| Crystal | Case | Method | Remark | ¹⁷O quadrupolar coupling constant C_Q [MHz] | Electric field gradient asymmetry parameter |
|---|---|---|---|---|---|
| a-InGaZnO4 cooled at a rate of 270 × 10¹² K/s | O atom (bonded to 3 In and 1 Ga; 2.91 Å from the defect) at an O vacancy (charge +2; the missing O was bonded to 2 In and 2 Zn; nearest metals In at 2.2 Å, In at 2.4 Å, Zn at 2.7 Å, Zn at 2.9 Å and Zn at 3.1 Å) | DFT-r2SCAN | such values missed their lab check; a learned potential made the glass | -2.95 | 0.66 |